First-principles data

Rb2SnSrTe4 (space group I-42m) by PBEsol → calculated band gap 1.04 eV
O4RhSb (space group P2_1/c), (0 1 0) slab, 4.6 Å film by r2SCAN+rVV10 → valence band maximum below the vacuum level 7.53 eV
C2Nb2TaV (space group P3m1), (11-20) slab, 9.2 Å film by r2SCAN+SOC (remark: doubtful: it includes the strain energy of another functional's geometry) → γ_surf 3.29 J/m^2
ordered Zr0.5Ti0.5O2 (space group I-4m2) by PBEsol → cell volume per atom 12.8 Å³/atom
ordered Ba0.5Ca0.5As (space group P-6m2) by PET-OMAD-S (machine-learned potential) → C44 26.49 GPa, isotropic Poisson ratio (VRH) 0.263, longitudinal wave speed c_L in a polycrystal 3.953 km/s, aggregate shear-wave velocity V_S 2.243 km/s, θ_D from elastic constants 237.9 K
Al2LaY (space group P4/mmm), (1 1 0) slab, 15.5 Å film by r2SCAN → DOS near E_F (about ±0.2 eV) 0.448 states/eV per atom
TiCr2 (space group Fd-3m), Y substituting for Cr, 1 in 16 by r2SCAN → ΔE_sub 3.70 eV
C4MoTiZr2 (space group R3m), neutral Mo_Ti, 32-atom cell, from the pure elements by MACE-MPA-0 (machine-learned potential) → formation energy E_f 1.47 eV
AsAuZr4 (space group P4/mcc), Sc_Zr, 1 in 16 by PBEsol → DOS near E_F (about ±0.4 eV) 0.829 states/eV per atom
AuCrTe2 (space group R-3m), (11-20) surface, 5.9 Å film by HSE06 → magnetization M 0.75 μ_B/atom
NiAu7 (space group Fm-3m) by PBEsol (remark: doubtful: the average over energy may be far from the value at the Fermi level itself, and can even change the other way) → DOS near E_F (about ±0.4 eV) 0.489 states/eV per atom
Ga8Mg2Ni (space group Cmmm), Al_Ga (site 2 of 3), 1 in 24 by r2SCAN → a-axis length 5.853 Å, b lattice parameter 5.852 Å, cell length c 10.75 Å, average distance from the impurity site to the 12 nearest atoms 2.889 Å, relative change in volume per atom -0.232 %
FeLaP2Ru (space group I-4m2), Lu_La, 1 in 5 by r2SCAN+SOC → DOS near E_F (about ±0.4 eV) 0.510 states/eV per atom
Al4CuLa2Rh3 (space group P-4m2), Pt_Rh (4-fold site), 1 in 12 by r2SCAN → a-axis length 4.290 Å, cell length c 10.27 Å, average distance from the impurity site to the 4 nearest atoms 2.486 Å, relative change in volume per atom 0.281 %
GaTaV2 (space group P4/mmm) by PBEsol+DMFT → largest paramagnetic-state d-shell local moment at long times 0.267 μ_B, maximum equal-time d-shell moment 1.919 μ_B
CrNb4Si3 (space group I4/mcm), (1 0 1) slab, 6.6 Å film by r2SCAN (remark: doubtful) → magnetization M 0.21 μ_B/atom
Al4CoRhRu2 (space group R3m), (11-20) slab, 4.2 Å film by r2SCAN+SOC (remark: doubtful: it includes the strain energy of another functional's geometry) → γ_surf 2.41 J/m^2
FeNb2S6 (space group C2/m), isolated sheet, 2 layers by r2SCAN+rVV10 → cleavage energy E_cl 0.37 J/m^2
Ca3Li4N6Si2 (space group C2/m), C_N (4-fold site), 1 in 12 by HSE06 (remark: doubtful: it includes the strain energy of another functional's geometry) → ΔE_sub 3.58 eV
Sr2PdZn (space group R3m) by vdW-DF3-opt2 → calculated band gap 0.00 eV
Cu5Sn (space group F-43m), Zn_Sn, 1 in 4 by HSE06 → DOS near E_F (about ±0.4 eV) 0.304 states/eV per atom
Ba4H4SeTe (space group Cmmm) by PBEsol → compression modulus 36 GPa
Fe2Ge (space group I4/mmm) by MACE-MPA-0 (machine-learned potential) → ΔE_f -0.04 eV per atom
Ca4In2O (space group I41/amd), Sr substituting for Ca (13-fold site), 1 in 16 by optB88-vdW (remark: doubtful: it includes the strain energy of another functional's geometry) → ΔE_sub 0.34 eV
FePdSb4 (space group P2_1/c), (0 0 1) slab, 6.4 Å film by r2SCAN → magnetization M 0.35 μ_B/atom
Al3Ga2N3P2 (space group R3m), Si_P (next to 1 Al and 3 Ga), 1 in 8 by PBEsol → DOS near E_F (about ±0.4 eV) 0.136 states/eV per atom
Mo6V (space group R-3m), (10-11) slab, 11.2 Å film by HSE06 → calculated band gap 0.00 eV
AlB2-type TaB2 (space group P6/mmm), Al substituting for Ta, 25% Al by HISS → DOS near E_F (about ±0.4 eV) 0.211 states/eV per atom
V3W2Al (space group P4/mmm) by r2SCAN+D3(BJ) → cell volume per atom 14.2 Å³/atom
VPt7 (space group I4/mmm) by r2SCAN → calculated band gap 0.00 eV
galena (PbS) (space group Fm-3m) by WC → calculated widest band gap in the vicinity of the Fermi level 0.263 eV, calculated energy gap between occupied and unoccupied states 0.263 eV [measured: band gap = 0.4 eV (298 K)]
Ag2CdSe2SiTe2 (space group Fmm2) by HSE06 → a-axis length 8.485 Å, b lattice parameter 8.751 Å, cell length c 12.40 Å, ρ 5.551 g/cm³, mean nearest-neighbour distance 2.503 Å, closest atom–atom distance 2.304 Å